compound; symmetry; system; theory; V/N [Å³ per atom]
Mg₄In₅; I4/mmm; -; r2SCAN meta-GGA; 23
TaMoRe₂; Fm-3m; -; r2SCAN meta-GGA; 16
Na₂Dy₃O(BO₃)₃; Cm; -; r2SCAN meta-GGA; 12
La₂CoAlO₆; I4/m; no spin; r2SCAN+U; 11
Li₂PtH₆; Fm-3m; -; r2SCAN meta-GGA; 8
Ba2Mn2SbAsF2; Pmma; -; r2SCAN meta-GGA; 23
Rb3KAuCl3; Amm2; -; r2SCAN+rVV10; 30
NaReN₂; P-6m2; -; r2SCAN meta-GGA; 10
RhPdPb4; I422; -; r2SCAN meta-GGA; 23
CuAl(SO4)2; C2/m; -; r2SCAN meta-GGA; 12
Y₄Nb₃O₁₂(AsO₄); P2; -; r2SCAN+rVV10; 12
LaCuAsI; P-3m1; -; r2SCAN meta-GGA; 29